| Compound | Space group | System | Theory | net magnetic moment μ [μ_B/atom] |
|---|---|---|---|---|
| MnFe₂Ni₃ | C2/m | -1% biaxial strain in the (100) plane | BLYP | 1.53 |